Computed values

| formula | space group | functional | result |
|---|---|---|---|
| Cs$_{2}$Ni$_{3}$C$_{14}$Te$_{4}$ | P6/m, no. 175 | DFT-r2SCAN | density 4.34 g/cm³; energy above competing phases 4 meV/atom; cohesive energy 5.91 eV/atom; states at Fermi level 0.10 per eV per atom |
| Cu$_{3}$Rh$_{2}$IrO$_{6}$ | C2/m, no. 12 | DFT-r2SCAN | density 7.98 g/cm³; cohesive energy 4.62 eV/atom |